Simulation summary

Rb4LaCe3Se8 (space group R-3m) / r2SCAN+rVV10 / enthalpy of formation -2.03 eV atom⁻¹